When Be2MgO10Sc2Ti2 (P2_1/c, No. 14) is calculated with r2SCAN meta-GGA, the shear modulus is 103 GPa and the Young's modulus is 261 GPa. We ran r2SCAN meta-GGA on As2Cs2O16SnTiW2 (P1, No. 1) and found that its shear modulus is 17 GPa and its Young's modulus is 38 GPa. We ran r2SCAN meta-GGA on GaSr2 (Pnma, No. 62) and found that its shear modulus is 11 GPa and its Young's modulus is 29 GPa. We ran r2SCAN+U on BiFeO3 (Pna2_1, No. 33) and found that its shear modulus is 42.6 GPa and its Young's modulus is 107 GPa.